The etch step (*Ge)2GeCl2 → the surface without it + GeCl2(g) (GeCl2 leaving; once the site has reacted with 1 HCl) on Ge(100)-(2×1), with one Cl on each dimer atom (1.28 nm² cell) was studied in HSE06-D3(BJ)//r²SCAN+rVV10 (remark: r2SCAN+rVV10 missed its lab check on desorption; includes the strain of a crowded layer), where its ΔEr for forming the separated products equals 2.12 eV and its reaction energy of the product desorption step equals 0.77 eV.
the surface reaction cyclo[CH(SiH3)CHCHCHCH](ads) → Cp(ads) + SiH3(ads) on Si-terminated hexagonal MoSi2(10-11) was studied in RPBE//rev-vdW-DF2 (remark: not checked against measurements), where its ΔrE for separately adsorbed species equals 0.00 eV.